Computed values

1. hydroxylated (-111) surface of monoclinic ZrO2 with 4.5 bridging OH groups per nm², F atom (bonded to Zr of the surface) of intact adsorbed ClF3, coverage 0.75 per nm²: r²SCAN+rVV10 (remark: at best metastable, as a reacted form is lower) d(F–Zr_surf) 2.15 Å, height above the topmost non-hydrogen atom of the adsorbate-free surface 0.6 Å